Calculated properties

compound	space group	case	functional	remark	result
Ta5Re6Si	Cmmm, No. 65	-	DFT (PBEsol)	-	density of states within about 0.4 eV of the Fermi energy 0.431 states/eV per atom
PtCuAl	P-3m1, No. 164	neutral aluminum monovacancy (VAl), periodic cell with 36 atoms	r2SCAN meta-GGA	-	average outward breathing displacement of the defect's nearest neighbours -0.052 Å; maximum host-atom displacement 0.232 Å
Rh4As4TeSe3	R3, No. 146	-	r2SCAN meta-GGA	-	bulk modulus B 138 GPa
FeRhCo2	I-4m2, No. 119	(100)-oriented surface, 5.4 Å thick film	r2SCAN meta-GGA	-	work function φ 4.49 eV
Li2AuSn2	I41/amd, No. 141	-	DFT (PBEsol)	-	ΔEf -0.48 eV/atom
ZrIn2Ga	I4/mmm, No. 139	-	DFT (PBEsol)	-	ΔEf -0.39 eV/atom
Fe3Co3Pt	I4mm, No. 107	-	r2SCAN meta-GGA	doubtful: the cells may differ in a second way, such as a distortion that only some of them made, so their differences needn't come from the stated change	average distance between Pt and its 12 nearest neighbours 2.709 Å
LaYP2	P4/mmm, No. 123	neutral phosphorus monovacancy (VP) (next to 2 La and 4 Y), periodic cell with 32 atoms	HSE06 hybrid DFT	-	density of states within about 0.4 eV of the Fermi energy 0.208 states/eV per atom
Pd2AgSn2	P-3m1, No. 164	(10-10)-oriented surface, 7.8 Å thick film	MS-B86bl	-	work function φ 4.28 eV
Y6AlSb2	P-62m, No. 189	(10-10)-oriented surface, 14.1 Å thick film	HSEsol	-	density of states within about 0.2 eV of the Fermi energy 0.746 states/eV per atom
Ag2Cu7	R-3, No. 148	palladium atom occupying a copper lattice site (PdCu) (next to 6 Ag and 6 Cu), substituted fraction x = 1/28	r2SCAN meta-GGA	-	energy of substitution -0.36 eV
Fe8Pt	I4/mmm, No. 139	(100)-oriented surface, 4.3 Å thick film	HISS	doubtful: it includes the strain energy of another functional's geometry	specific surface energy 1.65 J/m2
Sc3Ga	Pm-3m, No. 221	-	WC	-	density of states within about 0.2 eV of the Fermi energy 1.616 states/eV per atom; average vF 1.959 10⁵ m/s
Ag4CuIn3	P3m1, No. 156	-	r2SCAN meta-GGA	-	density of states within about 0.4 eV of the Fermi energy 0.279 states/eV per atom
LaScHfPt2	F222	-	vdW-DF-cx	-	density of states within about 0.4 eV of the Fermi energy 0.848 states/eV per atom
La2Fe2P2N	C2/m	-	r2SCAN meta-GGA	-	a 10.88 Å; unit cell dimension b 3.784 Å; unit cell dimension c 6.846 Å; density 6.657 g/cm³; average distance from each atom to its closest neighbor 2.166 Å; β (conventional cell) 124.5 °
B3As2Sb	I-4m2, No. 119	sulfur atom occupying an arsenic lattice site (SAs), substituted fraction x = 1/10	HSE06 hybrid DFT	-	calculated maximum bandgap in the neighbourhood of the Fermi energy 1.252 eV; calculated energy separation between the highest filled and lowest empty states 0.000 eV
BaNi2Cu3	Cmcm	neutral O interstitial, 24-atom cell, from the pure elements	HSE06 hybrid DFT	doubtful: it includes the strain energy of another functional's geometry	formation energy E_f -2.63 eV
AuIn3SnSb	Pmm2, No. 25	-	r²SCAN+D3(BJ)	-	density of states within about 0.4 eV of the Fermi energy 0.478 states/eV per atom
Ta3Mo4	R-3m, No. 166	(0001)-oriented surface, 13.0 Å thick film	HSE06 hybrid DFT	-	calculated energy band gap 0.00 eV
Sc2Pd2Ge	C2/c, No. 15	-	HSE06 hybrid DFT	-	calculated energy band gap 0.00 eV
Cd6STe5	P3m1, No. 156	aluminum atom occupying a cadmium lattice site (AlCd) (site 4 of 6), substituted fraction x = 1/18	PET-OMat-S (machine-learned potential)	-	energy of substitution 0.37 eV
La2Ru3Co	R-3m, No. 166	neutral interstitial oxygen atom (O_i), periodic cell with 24 atoms	PBEsol+DMFT	-	largest screened d-shell local moment in the paramagnetic phase 0.545 μ_B; max. instantaneous d moment 1.581 μ_B
MnRhCl6	C2, No. 5	freestanding sheet, number of layers: 2	PBEsol+DMFT	-	largest screened d-shell local moment in the paramagnetic phase 4.060 μ_B; max. instantaneous d moment 4.145 μ_B